DFT results

When the etch step (*Ge)GeF3 + HF(g) + HF(g) → *GeH + GeF4(g) + HF(g) (HF breaking the last Ge-Ge back bond, with a second HF as the proton's relay; once the site has reacted with 2 HF) on H-Ge(111) surface with each top Ge atom singly terminated (simulation box with 1.25 nm² in-plane area) is calculated with r2SCAN+rVV10 (remark: this method missed its lab check on barriers; a better way to the gas may need less; other bonds change too; the product probably lies well above its usual form), the overall barrier height (greatest energy of any state above any preceding one, desorption steps included) is 2.29 eV.
When an O atom (bonded to 4 Zn at 1.92 to 2.07 Å) in amorphous Ga-Zn oxide (Ga:Zn = 1:2) (defect-free, quenched sample 6) is calculated with HSE06 on r2SCAN geometries (remark: such values missed their lab check; a learned potential made the glass; the sign means little, as η is near 1), the ¹⁷O C_Q is -1.60 MHz.
We ran DD-r2SCAN on a Va_{O}-Sn_{In} pair in bixbyite In2O3 (In site surrounded by 6 O atoms averaging 2.19 Å away, m_tot(q = +2) = 1 μB, m_tot(q = +1) = 0 μB) (remark: one charge is never the lowest (negative U); the pair isn't bound at some charges; from an extrapolated curve; such values missed their lab check) and found that its reorganization energy in charge state +1, from the optimized geometry of charge state +2 is 0.68 eV and its Huang–Rhys factor S for relaxation in charge state +1 from the geometry of charge state +2 is 24.
We ran HSE06 on a P_{C}-Be_{Si} pair in 4H-SiC (4H polytype, charge 0, spin 1/2, on the hexagonal site of Si and the quasi-cubic site of C, about C1 symmetry, nucleus: C with 4 Si at 1.88 to 1.90 Å, 3.27 Å from the atom with the most spin) and found that its smallest-magnitude principal value of the ¹³C hyperfine tensor is 2.05 MHz, its principal ¹³C hyperfine coupling constant of intermediate magnitude is 2.12 MHz, its ¹³C hyperfine principal value A_zz (largest in magnitude) is 13.9 MHz and its core spin-polarisation contribution to the ¹³C Fermi contact term is -4.35 MHz.